DFT (r2SCAN) run on Rh2Si (Pnma, orthorhombic), Co2Si-type phase, lattice parameters b < a < c, shear deformation in the (101)[010] system with relaxation of the other stresses finished: length of the most stretched Rh–Si bond at 14% shear strain = 2.912 Å